* K₃Sb₃Sn [Cm]: r²SCAN+rVV10 E_f -0.5 eV per atom
* AlNaTe₂ [I-42d]: r²SCAN+rVV10 E_f -0.8 eV per atom
* EuO₆SbSr₂ [Fm-3m]: r2SCAN E_f -2.7 eV per atom
* F₆KNi [R-3m]: r²SCAN+U E_f -1.6 eV per atom
* Bi₅Pb₃Zr₁₀ [P-62m]: r2SCAN E_f -0.4 eV per atom
* AgBS₄Ti [Cmcm]: r2SCAN E_f -0.7 eV per atom
* Co₆Ga₅Ge₃ [R3m]: r2SCAN E_f -0.1 eV per atom
* MgCrP [Pnma]: r2SCAN E_f -0.5 eV per atom
* Nb₂Os₃Ti [P2/m]: r2SCAN E_f -0.4 eV per atom
* Cl₃H₃NP [P-1], treated as non-magnetic: r²SCAN+D4 E_f -0.6 eV per atom
* LaTe₄U [P4mm]: r2SCAN E_f -1.3 eV per atom
* FeLiP₂Zn [P-4m2]: r2SCAN E_f -0.3 eV per atom
* B₂GdH₄Nb₂ [Cmmm]: r2SCAN E_f -0.6 eV per atom
* ThNi2Si [P63/mmc]: r2SCAN E_f -0.7 eV per atom
* MgPuO₂(OH)₄·2H₂O [P1]: r²SCAN+rVV10 E_f -1.6 eV per atom
* Ni₂O₆Te [P312]: r2SCAN E_f -1.0 eV per atom